According to optB88-vdW, Re₃TaTi₂ in P3m1, #156 (remark: doubtful: it includes the strain energy of another functional's geometry) has an enthalpy of formation of -0.34 eV per atom.
According to hybrid DFT (HSE06), GaBa₃O₄F in I4/mcm, #140 has an enthalpy of formation of -2.77 eV per atom.
According to DFT (PBEsol), Zr2TaRu6Sn3 in Cmmm has an enthalpy of formation of -0.38 eV per atom.
At the hybrid DFT (HSE06) level, Ca₃LaSrBa in I4/mmm, #139 shows an enthalpy of formation of 0.07 eV per atom.